Calculated properties

compound; space group; case; method; remark; ¹¹⁵In isotropic hyperfine constant [MHz]; axial hyperfine parameter b for indium-115 (with A∥ = a + 2b) [MHz]
bixbyite In2O3; -; Zr_In–Zn_In center, charge +1, spin 1/2, on the In site with 6 O at a mean 2.19 Å and the In site with 6 O at a mean 2.19 Å, about C1 symmetry, nucleus: In with 6 O at 2.14 to 2.27 Å, 2.27 Å from the atom with the most spin; HSE06; the isotropic part lacks core polarization; -56.1; -1.87
wurtzite GaN; P63mc; In on Ga's site next to a vacancy of Ga, charge -2, spin 1/2, about Cs symmetry, nucleus: In with 4 N at 2.07 to 2.17 Å, part of the defect, 2.07 Å from the atom with the most spin; PBEsol on HSE06 geometries; the isotropic part lacks core polarization; -126; -1.12
zinc-blende InP; F-43m; Au on In's site, charge +1, spin 3/2, about Td symmetry, nucleus: In with 4 P at 2.56 to 2.57 Å, 8.33 Å from the atom with the most spin, mean of 12 alike; r²SCAN on HSE06 geometries; "the ground state is unsure; the isotropic part lacks core polarization; in a test radical the isotropic part was over 25% off the all-electron value"; -1.43; 0.65
InGaZnO4; P2/m; Os_Ga, Ga and Zn ordered in rows, charge 0, spin 3/2, about Cs symmetry, nucleus: In with 6 O at 2.14 to 2.24 Å, 3.63 Å from the atom with the most spin, mean of 2 alike; PBEsol on HSE06 geometries; "rough, as it's sensitive to the k-mesh; the isotropic part lacks core polarization"; 12.1; 1.19
monoclinic HfO2; P21/c; In on Hf's site next to Lu on Hf's site, charge -1, spin 1/2, about C1 symmetry, nucleus: In with 7 O at 2.11 to 2.38 Å, part of the defect, 2.28 Å from the atom with the most spin; PBEsol on HSE06 geometries; "this charge is never the stable one; the isotropic part lacks core polarization"; -64.1; -0.80